First-principles data

Crystal & Symmetry & System & Method & Remark & Isotropic ¹⁸³W hyperfine coupling a [MHz] \\
\hline
argutite (GeO$_2$) & - & point defect W$_\text{Ge}$, charge +1, spin 1/2, about D2h symmetry, nucleus: W with 6 O at 1.92 to 1.94 Å, part of the defect and with the most spin & HSE06 & transition-metal guests' couplings missed their lab check; much of the isotropic part may be the PAW potential's error; the PAW potential made test molecules' isotropic parts too large; the orbital term is left out, and may be large; the isotropic part lacks core polarization; in a test radical the isotropic part was over 25% off the all-electron value & -88.5 \\
monoclinic HfO2 & P21/c & Ba on Hf's site next to W on Hf's site, charge -2, spin 1, about C1 symmetry, nucleus: W with 7 O at 1.94 to 2.27 Å, part of the defect and with the most spin & PBEsol on HSE06 geometries & transition-metal guests' couplings missed their lab check; much of the isotropic part may be the PAW potential's error; the PAW potential made test molecules' isotropic parts too large; the orbital term is left out, and may be large; the isotropic part lacks core polarization & -106 \\
HfZrO4 & Pc & Ga on Hf's site next to W on Hf's site, polar orthorhombic phase, Hf and Zr in alternate (001) planes, charge 0, spin 1/2, about C1 symmetry, nucleus: W with 7 O at 1.89 to 2.28 Å, part of the defect and with the most spin & DD-PBE0 on HSE06 geometries & transition-metal guests' couplings missed their lab check; much of the isotropic part may be the PAW potential's error; the PAW potential made test molecules' isotropic parts too large; the orbital term is left out, and may be large; the isotropic part lacks core polarization & -195 \\
monoclinic ZrO2 & P21/c & W on Zr's site, charge 0, spin 1, about C1 symmetry, nucleus: W with 7 O at 2.02 to 2.20 Å, part of the defect and with the most spin & HSE06 & transition-metal guests' couplings missed their lab check; much of the isotropic part may be the PAW potential's error; the PAW potential made test molecules' isotropic parts too large; the orbital term is left out, and may be large; the isotropic part lacks core polarization; in a test radical the isotropic part was over 25% off the all-electron value & -177 \\